DFT results

Within PBE0-D3(BJ) on r²SCAN+rVV10 geometries, the reaction S-S + H2O → S-OH + H-S of one molecule with one S-S bond in amorphous GeS2 (at one 2.06 Å bond picked as typical, with the attacked S bonded to 1 S and 1 Ge, and the leaving S to 1 S and 1 Ge at an angle of 102° to the bond) (remark: the same calculation in r2SCAN+rVV10 missed its lab check on reaction energies; a learned potential made the glass) is found to have a reaction energy (from the free gas and the empty glass, negative if favourable) of 0.74 eV.
The reaction BH2* + H* → BH* + H2(g) (elimination from an adsorbed fragment; the group's H leaves with the other site's H) at neighbouring atoms of two dimers in one row (Si-BH2 and Si-H) on otherwise H-terminated Si(001)-(2×1) (2.36 nm² simulation cell) was studied in r²SCAN+rVV10 (remark: not checked against measurements), where its reaction energy (to the separated products) equals 1.07 eV.
Within r²SCAN+rVV10//rev-vdW-DF2, the fragmentation of adsorbed CH2CH into CH2 and CH adspecies on Al-terminated Ni2Al3(10-11) (remark: not checked against measurements) is found to have a reaction energy (each species adsorbed separately) of -1.31 eV.
Within r²SCAN+rVV10//rev-vdW-DF2, H2* + F* → HF* + H* on the mixed aluminum–ruthenium-terminated (110) surface of RuAl (remark: not checked against measurements; the slab's lower magnetic state isn't used) is found to have a reaction energy (each species adsorbed separately) of 0.71 eV.
the reaction Hf(MeCp)2(NH2)* → Hf(MeCp)(NH2)* + (MeCp)* on Hf/N-terminated HfN(100) was studied in rev-vdW-DF2 (remark: this method puts whole depositions too far uphill), where its reaction energy (each species adsorbed separately) equals -0.49 eV.
Mo(acac)2(ads) + O(ads) → Mo(acac)(ads) + CH3C(O)2CHC(CH3)O(ads) on Mo(111) (acac: acetylacetonate) was studied in rev-vdW-DF2 (remark: this method puts whole depositions too far uphill), where its reaction energy (each species adsorbed separately) equals 0.53 eV.
Mo(C6H6)2(NH3)_ads → Mo(C6H6)(NH3)_ads + C6H6_ads on Mo2N(001) (β phase, Mo/N surface termination) was studied in r²SCAN+rVV10//rev-vdW-DF2 (remark: this method puts whole depositions too far uphill; an adsorbate's ring lies on the surface, and has nearly left its metal; close to its periodic image, so may depend on the cell's size), where its reaction energy (each species adsorbed separately) equals -0.45 eV.
The reaction Ga-O + H2S → Ga-SH + H-O of one molecule with one Ga-O bond in amorphous Ga2O3 (at one 1.88 Å bond picked as typical, with the attacked Ga bonded to 4 O, and the leaving O to 3 Ga at angles of 123° and 136° to the bond) was studied in PBE0-D3(BJ) on r²SCAN+rVV10 geometries (remark: the same calculation in r2SCAN+rVV10 missed its lab check on reaction energies; a learned potential made the glass; other bonds change too; the search is unsure in glasses with a metal; the molecule falls apart with no barrier; includes a lasting rearrangement of the glass), where its reaction energy (from the free gas and the empty glass, negative if favourable) equals 2.12 eV.
the reaction C2H5* → CH3CH* + H* on Si/Ti-terminated C54-TiSi2(131) (axes a < b < c) was studied in optB88-vdW//rev-vdW-DF2 (remark: not checked against measurements), where its reaction energy (each species adsorbed separately) equals -0.04 eV.
Within r²SCAN+rVV10, the etch step *AlCl + HCl(g) → *AlCl-Cl + H (on 1 N), where Cl is shared with Al (HCl splitting its H-Cl bond; once the site has reacted with 1 HCl) on bare AlN(10-10) (0.93 nm² cell) (remark: not checked against measurements; other bonds change too; the product isn't quite the equation's) is found to have a reaction energy (from the separated reactants to the product) of -2.94 eV.
The reaction H* + H* → H2(g) (recombinative desorption) at the two atoms of one dimer (Si-H and Si-H) on 3C-SiC(001)-2×1:H (1.52 nm² simulation cell) was studied in HSE06-D3(BJ)//r²SCAN+rVV10 (remark: not checked against measurements; other bonds change too), where its reaction energy (to the separated products) equals 3.28 eV, its reaction energy (to the adsorbed products, before desorption) equals 3.13 eV and its desorption energy of the gaseous product equals 0.15 eV.
Within RPBE//rev-vdW-DF2, the reaction H2* + Cl* → HCl* + H* on Al/Cu-terminated θ-CuAl2(101) (remark: not checked against measurements) is found to have a reaction energy (each species adsorbed separately) of 1.08 eV.
Within rev-vdW-DF2, the reaction RhCl(PF3)2* + Al(CH3)2* → Al(CH3)2Cl* + Rh(PF3)2* on Rh(100) (remark: this method puts whole depositions too far uphill; a bond is so stretched that an adsorbate may be little more than its pieces; a ligand is bound by another atom than usual) is found to have a reaction energy (each species adsorbed separately) of -0.12 eV.
Within RPBE//rev-vdW-DF2, the reaction SiH2F* → SiH2* + F* on Si-terminated ZrSi2(021) (axes c < a < b) (remark: not checked against measurements) is found to have a reaction energy (each species adsorbed separately) of -0.04 eV.
The reaction Si-Si + HCl → Si-Cl + H-Si of one molecule with one Si-Si bond in amorphous SiOₓ with x = 1.75 (modelled as Si40O70) (at one 2.3 Å bond picked for a low product, with the attacked Si bonded to 3 O and 1 Si, and the leaving Si to 3 O and 1 Si at angles of 110°, 110° and 111° to the bond) was studied in r²SCAN+rVV10 (remark: this method missed its lab check on reaction energies; the glass is a bond-switching model), where its reaction energy (from the free gas and the empty glass, negative if favourable) equals -0.97 eV.
The etch step (*Ge)(*GeH)GeH2 + H(g) → (*GeH)GeH3 + *Ge• (H• breaking the Ge-Ge back bond; once the site has reacted with 1 H2) on mono-H-terminated Ge(110), one H per top-layer Ge (in-plane supercell area: 1.36 nm2) was studied in HSE06-D3(BJ)//r²SCAN+rVV10 (remark: not checked against measurements), where its reaction energy (from the separated reactants to the product) equals -1.33 eV.